DFT results

Within rSCAN, zirconium substituting for tungsten (Zr_W) (site 1 of 3) in W5Mo2C7 [P-6m2] (20% Zr-doped) is found to have a density of states within about 0.4 eV of the Fermi level of 0.300 states/eV per atom.

V3GaC(110) surface [Cmcm] (film 8.5 angstroms in thickness) was studied in HSE06, where its calculated band gap equals 0.00 eV.

Sc2S3(010) surface [C2/c] (film 21.7 angstroms in thickness) was studied in PBEsol, where its surface energy equals 0.54 J/m2.

Within PBEsol, a neutral O interstitial in CrPd3 [Fmmm] (32-atom cell) is found to have a density of states within about 0.4 eV of the Fermi level of 1.103 states/eV per atom, a net spin moment of the cell of 0.090 μB and a largest spin moment on one atom of 2.836 μB.

Within r2SCAN, Cu2ZnSiO4 [C2/m] is found to have a volume of 10.3 Å³/atom.

Within vdW-DF2, Mg substituting for Bi in CaBi2O4 [C2/m] (1 in 8) (remark: doubtful: it includes the strain energy of another functional's geometry) is found to have a substitution energy of -1.72 eV.

Within BEEF-vdW, zirconium substituting for molybdenum (Zr_Mo) (site 1 of 2) in MoN [P6_3/mmc] (substituted fraction x = 1/36) is found to have a density of states within about 0.4 eV of the Fermi level of 0.424 states/eV per atom.

Nitrogen substituting for carbon (N_C) (next to 6 Ta) in Zr2Ta2MoC5 [C2/m] (substituted fraction x = 1/15) was studied in r2SCAN, where its lattice constant a equals 5.558 Å, its lattice constant b equals 3.210 Å, its lattice constant c equals 13.16 Å, its mean distance from the doped site to its 6 nearest neighbours equals 2.318 Å and its change in volume per atom equals 0.080 %.

Within HSE06, a neutral aluminum vacancy defect (v_Al) in BaCaCuAl [R3m] (periodic cell with 28 atoms) is found to have a density of states within about 0.4 eV of the Fermi level of 0.749 states/eV per atom.

A neutral strontium vacancy defect (v_Sr) in LiSrP [P4/nmm] (relative to the pure elements, supercell of 24 atoms) was studied in MS-PBEl, where its formation energy equals 3.78 eV.

Within HSE06, tantalum substituting for vanadium (Ta_V) (site 1 of 3) in TiV3O8 [P1] (substituted fraction x = 1/9) (remark: doubtful: the cell isn't fully relaxed) is found to have a density of states within about 0.4 eV of the Fermi level of 0.000 states/eV per atom, a net spin moment of the cell of 9 μB and a largest spin moment on one atom of 1.505 μB.

Within rev-vdW-DF2, Ta2Co [I4/mcm] is found to have a density of states within about 0.4 eV of the Fermi level of 0.915 states/eV per atom.

Within HSE06, Ga2NP [Pmc2_1] is found to have a calculated smallest direct gap of 1.043 eV.

Cd3Zn3Te2S2Se2 [Cm] was studied in PBEsol, where its shear modulus (Hill average) equals 20.35 GPa, its Young's modulus (Hill average) equals 54.28 GPa, its energy of mixing from Cd3Zn3S4Se2 and Cd3Zn3Te4Se2 in the Cm structure equals 19.92 meV/atom, its Poisson's ratio (Hill average) equals 0.334, its longitudinal speed of sound in a polycrystal equals 3.878 km/s and its transverse speed of sound in a polycrystal equals 1.936 km/s.

Pd5Se4(010) surface [P2_1/c] (film 4.6 angstroms in thickness) was studied in HSE06, where its density of states within about 0.2 eV of the Fermi level equals 0.551 states/eV per atom.

Within LDA, Mg substituting for Ti (11-fold site) in Ti2Sn [P63/mmc] (1 in 24) is found to have a density of states within about 0.4 eV of the Fermi level of 1.004 states/eV per atom.

Within optB88-vdW, a (100) film of Sc4Ga2O (about 8 Å thick (on the ordered crystal's own axes), with Al for the outermost Sc) is found to have a calculated band gap of 0.00 eV.

Ba2Sr6Ca(001) surface [C2/m] (film 11.9 angstroms in thickness) was studied in HSEsol (remark: doubtful: it includes the strain energy of another functional's geometry), where its surface energy equals 0.42 J/m2.

CdGe2O5 [P-1] was studied in HSE12, where its calculated widest gap near the Fermi level equals 4.150 eV and its calculated gap between filled and empty levels equals 4.150 eV.

Within r2SCAN, ZrCuAl(11-20) surface [P-6m2] (film 6.3 angstroms in thickness) is found to have a surface energy of 1.95 J/m2.

Ag2AlBS4 [C2] was studied in r2SCAN, where its onset of strong absorption (10 per μm) equals 3.473 eV, its reflectance at 589 nm equals 20.58 %, its refractive index at 589 nm equals 2.660, its extinction coefficient at 589 nm equals 0.000, its refractive index at 193 nm equals 2.400 and its extinction coefficient at 193 nm equals 1.429.

SbH4Br [P4/nmm] was studied in vdW-DF3-opt2, where its shear modulus (Hill average) equals 10.66 GPa, its Young's modulus (Hill average) equals 27.31 GPa, its elastic constant C11 equals 34.69 GPa, its elastic constant C12 equals 8.45 GPa, its elastic constant C13 equals 17.40 GPa and its elastic constant C33 equals 32.88 GPa.

A neutral titanium vacancy defect (v_Ti) (site 4 of 5) in Ti12AgZn3 [P4/mmm] (relative to the pure elements, supercell of 32 atoms) was studied in PBEsol, where its formation energy equals 2.13 eV.

The (110) surface of Na3LiWO5 [P-1] (8.7 Å film) was studied in PBEsol, where its surface energy equals 0.46 J/m2.

Within LDA, Bi2Se3O10 [C2/c] is found to have a calculated widest gap near the Fermi level of 3.478 eV and a calculated gap between filled and empty levels of 3.478 eV.

BaSrSi3 [Amm2] was studied in LDA, where its density of states within about 0.4 eV of the Fermi level equals 0.487 states/eV per atom.

Within N12, chlorine substituting for sulfur (Cl_S) in AgBiSBr2 [Cmcm] (substituted fraction x = 1/6) (remark: doubtful: it includes the strain energy of another functional's geometry) is found to have a substitution energy of 0.05 eV.

Within optB88-vdW, a neutral platinum antisite on the calcium site (Pt_Ca) in CaPtAl [Pbcm] (periodic cell with 24 atoms) is found to have a density of states within about 0.4 eV of the Fermi level of 0.435 states/eV per atom.

BaRuIrGe2 [I-4m2] was studied in HISS, where its calculated band gap equals 0.00 eV.

Within PET-OMAD-S (machine-learned potential), VMo2(010) surface [Cmcm] (film 13.0 angstroms in thickness) is found to have a surface energy of 3.03 J/m2.

Hf2IrPd(001) surface [C2/m] (film 19.9 angstroms in thickness) was studied in r2SCAN, where its mean distance to the nearest neighbour equals 2.707 Å, its distance between the film's outermost nuclei equals 19.45 Å and its shortest distance between two atoms equals 2.622 Å.

Within PET-MAD-S 1.6 (machine-learned potential), GaIn5P3Sb3 [Pmm2] is found to have a bulk modulus of 53 GPa.